| crystal | system | theory | remark | quadrupole coupling C_Q of ¹⁷O [MHz] |
|---|---|---|---|---|
| reduced-density amorphous InGaZnO₄ (ρ = 5.24 g cm⁻³) | O atom (bonded to 2 In and 1 Ga; to 3 In and 1 Ga without the defect; 3.06 Å from the defect) at an O vacancy (charge 0; the missing O was bonded to 2 In and 1 Ga; nearest metals In at 1.7 Å, In at 1.8 Å, Ga at 2.2 Å, Ga at 2.9 Å and In at 3.4 Å) | HSE06 on r2SCAN geometries | such values missed their lab check; a learned potential made the glass | 5.26 |